Simulation summary

Task: estimate the rev-vdW-DF2 result for A15 Nb₃Ge.
Answer: DOS within ~0.4 eV of EF 1.118 states/eV per atom

Task: estimate the BLYP result for Ag at the Rh position (8-fold site) in Rh₃NiZn₄ (space group P4/mmm) (1 out of 12) (remark: doubtful).
Answer: DOS within ~0.4 eV of EF 0.508 states/eV per atom

Task: estimate the PBEsol result for Ba₃FeN₃ (space group P6₃/m).
Answer: DOS within ~0.4 eV of EF 0.344 states/eV per atom and largest local magnetic moment (spin contribution) 1.341 μ_B

Q: What does HSE06 give for Cd substituting for Ga (4-fold site) in YAu2Ga2 (space group Cmme) (1 in 12)?
A: The DOS within ~0.4 eV of EF is 0.372 states/eV per atom.

Q: What does r2SCAN+rVV10 give for neutral antisite W on the Nb sublattice in NbWCo₄ (space group P3̄m1) (supercell size: 36 atoms)?
A: The DOS within ~0.4 eV of EF is 1.405 states/eV per atom.

Q: What does HSE06 give for Hf at the Sc position in Sc₂TiB₆ (space group P3̄1m) (1 out of 12)?
A: The DOS within ~0.4 eV of EF is 0.207 states/eV per atom.

Task: estimate the r2SCAN+D3(BJ)-ATM result for La substituting for Ba (14-fold site) in Ba5Bi3 (space group P63/mcm) (1 in 20).
Answer: DOS within ~0.4 eV of EF 0.510 states/eV per atom

Q: What does PBEsol give for a neutral Zn vacancy (site 5 of 5) in La₂Zn₇Ga (space group P4̄m2) (supercell size: 30 atoms)?
A: The DOS within ~0.4 eV of EF is 0.625 states/eV per atom.

Task: estimate the HSE06 result for CoGa₂ (space group Cmcm).
Answer: DOS within ~0.4 eV of EF 0.228 states/eV per atom

Task: estimate the r2SCAN+SOC result for ZrTaMo2S8 (space group Pmm2).
Answer: DOS within ~0.4 eV of EF 0.466 states/eV per atom

Q: What does rev-vdW-DF2 give for Zr at the Hf position in HfMoN (space group P4/nmm) (doped with 25% zirconium)?
A: The DOS within ~0.4 eV of EF is 0.414 states/eV per atom.

Task: estimate the r²SCAN result for Ge substituting for Si (9-fold site) in LaPd6Si4 (space group P-6m2) (1 in 12).
Answer: DOS within ~0.4 eV of EF 0.421 states/eV per atom

Q: What does LDA give for Si at the C position (5-fold site) in Ti₂Al₂Hf₂C₅ (space group R3̄m) (1 out of 15) (remark: doubtful: the cells may differ in a second way, such as a distortion that only some of them made, so their differences needn't come from the stated change)?
A: The DOS within ~0.4 eV of EF is 0.300 states/eV per atom.

Task: estimate the r2SCAN+D3(BJ) result for YSc₅Rh₃Pd₃ (space group Imm2).
Answer: DOS within ~0.4 eV of EF 0.553 states/eV per atom

Q: What does PBEsol give for a neutral Fe vacancy (next to 2 Fe and 10 Pd) in Fe3Pd5 (space group Cmmm) (32-atom cell)?
A: The DOS within ~0.4 eV of EF is 0.866 states/eV per atom, the DOS spin polarization near EF is -51.91 %, the total spin magnetic moment of the cell is 40.28 μ_B and the largest local magnetic moment (spin contribution) is 3.140 μ_B.

Q: What does LDA give for Mn (space group P6₃/mmc)?
A: The DOS within ~0.4 eV of EF is 1.410 states/eV per atom.

Task: estimate the PBEsol result for IrPtNi₄Al₆ (space group P1).
Answer: DOS within ~0.4 eV of EF 0.387 states/eV per atom

Q: What does r²SCAN give for LaZrNi4Ga2 (space group P-6m2)?
A: The DOS within ~0.4 eV of EF is 0.661 states/eV per atom.

Q: What does r²SCAN give for V2MoCr (space group P4/mmm)?
A: The DOS within ~0.4 eV of EF is 0.896 states/eV per atom.

Task: estimate the HSE06 result for SnGeSi₇C₃ (space group Cm).
Answer: DOS within ~0.4 eV of EF 0.127 states/eV per atom

Q: What does LDA give for MgTi₅Ni₆ (space group C2/m)?
A: The DOS within ~0.4 eV of EF is 1.090 states/eV per atom.

Task: estimate the PBEsol result for PdNi₂Sn₄ (space group R3̄m).
Answer: DOS within ~0.4 eV of EF 0.371 states/eV per atom

Task: estimate the r²SCAN result for Hf₂CSi (space group P6₃/mmc).
Answer: DOS within ~0.4 eV of EF 0.341 states/eV per atom

Q: What does r2SCAN+rVV10 give for Pd₃Ni₃Sn₂ (space group Pmmm)?
A: The DOS within ~0.4 eV of EF is 0.670 states/eV per atom.